Calculated properties

Formula; Symmetry; Functional; Remark; Alloy formation enthalpy from the Fm-3m parent compounds K2WCl6 and K2WBr6 [meV per atom]
K2WBr5Cl; I4mm; r²SCAN; doubtful: the cell and its end members may not have kept one structure; 2.038